Computed values

formula; functional; energy from the start [eV]
Si: silicon with 3 B added and 4 Si removed, in charge state −1, structure d7fa20; r2SCAN; -1.23